Calculated properties

Pm-3m BaMoO3(110) on P63/mmc InGaO3(11-20) by r2SCAN+rVV10 (remark: this method failed a lab check: work of separation) → work of interfacial separation 1.62 J/m²